When orthorhombic Nb12Al3Sb in Pmmm, No. 47 is calculated with r2SCAN, the average imaginary part of the interband relative permittivity (800–2500 nm) is 50.
We ran r2SCAN+U on monoclinic Ca2AlWO6 in P2_1/c, No. 14 and found that its average tungsten spin moment with its induced spin polarisation included is 1 μB.
When hexagonal YbIrSn in P-62m, No. 189 is calculated with r2SCAN, the ⟨q_Bader⟩(Yb) is 1.44 e, the ⟨q_Bader⟩(Ir) is -1.65 e and the ⟨q_Bader⟩(Sn) is 0.22 e.
We ran r2SCAN+U on monoclinic Li4PbNiO6 in C2, No. 5 and found that its calculated band gap is 1.79 eV.
When Li2Nb4O11 in C2/m is calculated with r2SCAN+rVV10, the valence band DOS mass is 8.3 m0, the 300 K effective density of valence-band states N_V is 6e+20 per cm³ and the E(VB) − E(VB−1) is 0.02 eV.
We ran r2SCAN+rVV10 on orthorhombic Cs3CrSe2S2 in Fmm2, No. 42 and found that its shortest Cr–S bond length is 2.10 Å, its shortest Cr–Se bond length is 2.29 Å and its shortest Cs–S bond length is 3.37 Å.
When tetragonal Cu2PdGe in I-4m2, No. 119 is calculated with r2SCAN, the modulus of the germanium nuclear quadrupole coupling e²Qq/h is 6.35 MHz and the highest NQR transition frequency for Ge is 1.06 MHz.
When RbMnTc2O8 in P-3 is calculated with r2SCAN, the shortest Tc–O bond length is 1.72 Å, the shortest Mn–O bond length is 2.07 Å and the shortest Rb–O bond length is 3.08 Å.
We ran r2SCAN on cubic Sc6Mg2ON in Fm-3m, No. 225 and found that its density of states at the Fermi level is 0.39 per eV per atom.
When orthorhombic Cu6AgAu5 in Cmmm, No. 65 is calculated with r2SCAN, the ħω_p is 7.72 eV, the Fermi velocity v_F (rms) is 11.0 ×10⁵ m/s, the electrical resistivity times electron MFP is 9.55 ×10⁻¹⁶ Ω m², the minimum plasma frequency is 7.67 eV, the maximum plasma frequency is 7.81 eV and the ρ × λ (best axis) is 9.30 ×10⁻¹⁶ Ω m².
When hexagonal Ti6In2S in P-62m, No. 189 is calculated with r2SCAN, the ħω_p is 1.93 eV, the Fermi velocity v_F (rms) is 2.01 ×10⁵ m/s, the electrical resistivity times electron MFP is 29.2 ×10⁻¹⁶ Ω m², the minimum plasma frequency is 1.41 eV, the maximum plasma frequency is 2.68 eV and the ρ × λ (best axis) is 16.0 ×10⁻¹⁶ Ω m².
We ran r2SCAN+U on monoclinic FeGaSbO6 in C2/c, No. 15 and found that its bulk-to-shear modulus ratio is 2.01, its longitudinal acoustic velocity is 7.19 km s⁻¹, its transverse sound velocity is 3.93 km s⁻¹, its mean sound velocity v_m is 4.39 km s⁻¹, its θ_D is 592 K and its glass limit of κ_lat is 1.7 W m-1 K-1.